DFT results

BaF2 (space group No. 225), CaF2 prototype, tensile axis ∥ [100], all other σij = 0 by RPBE (remark: past the first instability in r2SCAN) => true stress at 17.5% tensile strain 11.4 GPa, true stress at 20% tensile strain 13.0 GPa, true stress at 22.5% tensile strain 14.5 GPa, true stress at 25% tensile strain 15.9 GPa, true stress at 27.5% tensile strain 17.2 GPa, true stress at 30% tensile strain 18.4 GPa
Ge (space group No. 227), ordered Al-for-Ge substitution (1 per 16 Ge sites), F-43m Ge15Al cell, zero net charge, [111] tensile loading, transverse and shear stresses relaxed by r2SCAN => true stress at 15% tensile strain 14.1 GPa, true stress at 17.5% tensile strain 14.8 GPa, true stress at 18.6% tensile strain 15.0 GPa, true stress at 20% tensile strain 14.8 GPa, true stress at 22.5% tensile strain 14.0 GPa
BAs (space group No. 216), constant hydrostatic P = 8 GPa, tension ∥ [111], other σij relaxed, σ and ε referenced to the state under P alone by RPBE => true stress at 15% tensile strain 33.5 GPa, true stress at 16.6% tensile strain 33.8 GPa, true stress at 17.5% tensile strain 33.8 GPa, true stress at 18.8% tensile strain 33.0 GPa, true stress at 20% tensile strain 31.3 GPa
GaSb (space group No. 216), stretched along [100], otherwise unconstrained by r2SCAN => true stress at 15% tensile strain 9.73 GPa, true stress at 17.5% tensile strain 11.0 GPa, true stress at 20% tensile strain 12.0 GPa, true stress at 22.5% tensile strain 12.7 GPa, true stress at 25% tensile strain 13.2 GPa, true stress at 27.5% tensile strain 13.6 GPa
TiO2 (space group No. 141), anatase structure, uniaxial tension along [110], all other stress components relaxed by r2SCAN (remark: past the first instability in r2SCAN) => true stress at 22.5% tensile strain 37.0 GPa, true stress at 25% tensile strain 39.6 GPa, true stress at 27.5% tensile strain 41.9 GPa, true stress at 30% tensile strain 43.7 GPa, true stress at 32.5% tensile strain 45.1 GPa, true stress at 35% tensile strain 46.3 GPa
Al2Pt (space group No. 225), CaF2 prototype, tensile axis ∥ [211], all other σij = 0 by RPBE => true stress at 1% tensile strain 1.10 GPa, true stress at 2.5% tensile strain 2.59 GPa, true stress at 5% tensile strain 5.13 GPa, true stress at 6.2% tensile strain 5.97 GPa
VSi2 (space group No. 180), C40 structure, uniaxial tension along [2-1-10], all other stress components relaxed by PBEsol => true stress at 1% tensile strain 3.62 GPa, true stress at 2.5% tensile strain 8.53 GPa, true stress at 5% tensile strain 15.5 GPa, true stress at 7.5% tensile strain 21.0 GPa, true stress at 10% tensile strain 25.2 GPa, true stress at 12.5% tensile strain 28.3 GPa
ScAl3 (space group No. 221), L1_2 structure, at 4 GPa hydrostatic pressure, uniaxial tension along [100], other stresses relaxed, stress and strain measured from the pressurized state by r2SCAN (remark: past the first instability in r2SCAN) => true stress at 30% tensile strain 23.3 GPa, true stress at 32.5% tensile strain 23.1 GPa, true stress at 35% tensile strain 22.7 GPa
AlAs (space group No. 216), stretched along [221], otherwise unconstrained by r2SCAN => true stress at 1% tensile strain 1.27 GPa, true stress at 2.5% tensile strain 3.12 GPa, true stress at 5% tensile strain 5.98 GPa, true stress at 7.5% tensile strain 8.52 GPa, true stress at 10% tensile strain 10.7 GPa, true stress at 12.5% tensile strain 12.5 GPa
Mo (space group No. 229), ordered Y-for-Mo substitution (1 per 16 Mo sites), uncharged Mo15Y ordered cell, symmetry Pm-3m, pulled along [100] under uniaxial stress by r2SCAN => true stress at 15% tensile strain 25.0 GPa, true stress at 17.5% tensile strain 23.9 GPa
CdS (space group No. 216), stretched along [111], otherwise unconstrained by r2SCAN => true stress at 15% tensile strain 10.4 GPa, true stress at 16.7% tensile strain 10.7 GPa, true stress at 17.5% tensile strain 10.6 GPa, true stress at 18.1% tensile strain 10.5 GPa, true stress at 18.8% tensile strain 10.2 GPa, true stress at 20% tensile strain 9.00 GPa
Ni3Si (space group Pm-3m), L12 structure, in tension along [100], other stresses relaxed by r2SCAN (remark: run without spin, though a magnetic state lies lower at the highest stress) => true stress at 1% tensile strain 2.33 GPa, true stress at 2.5% tensile strain 5.84 GPa